First-principles data

At the DD-PBE0 on HSE06 geometries level, the Ge_Al–Zn_Al pair in aluminium nitride (charge +1, spin 1/2, about C1 symmetry, nucleus: N with 3 Al at 1.84 to 1.89 Å and 1 Zn at 1.96 Å, 3.29 Å from the atom with the most spin) shows an isotropic ¹⁴N hyperfine coupling a of 2.03 MHz, an axial ¹⁴N hyperfine coupling b (A∥ = a + 2b) of 3.30 MHz, a quadrupole coupling eQVzz/h of ¹⁴N of 1.04 MHz and a net spin on the atom (in its Voronoi cell) of 0.061 electrons. At the HSE06 level, the C_B–Mg_B pair in c-boron nitride (charge +1, spin 1/2, about Cs symmetry, nucleus: N with 3 B at 1.50 to 1.51 Å and 1 Mg at 1.83 Å, 3.02 Å from the atom with the most spin, mean of 2 alike) shows an isotropic ¹⁴N hyperfine coupling a of 1.46 MHz, an axial ¹⁴N hyperfine coupling b (A∥ = a + 2b) of 2.38 MHz, a quadrupole coupling eQVzz/h of ¹⁴N of -3.06 MHz, a field-gradient asymmetry η of 0.06, a net spin on the atom (in its Voronoi cell) of 0.038 electrons and a net s spin on the atom (in its PAW sphere) of 0.001 electrons.